DFT results

Compound	Functional	Remark	Result
the reaction AlClI2* → AlClI* + I* on Al/Ir-terminated IrAl(110)	RPBE//rev-vdW-DF2	-	intrinsic activation energy of the surface step, from the adsorbed reactant 0.06 eV; energy of the activated complex relative to the reactant in the gas phase -1.92 eV
substitutional Ta at a site 2.2 Å below the Ti(0001) surface	BEEF-vdW on rescaled rev-vdW-DF2 geometries	the same calculation in rev-vdW-DF2 missed its lab check on pure metals; magnetic, but relaxed without spin; reference state: magnetic, but relaxed without spin	E_seg (vs. equivalent site 4.5 Å deep, negative when this site is preferred) -0.01 eV